DFT results

La₄Y₃ScO₁₂ (space group P1̄); DFT (PBEsol); mixing energy relative to LaScO₃ and LaYO₃ in the Pnma structure 10.11 meV atom⁻¹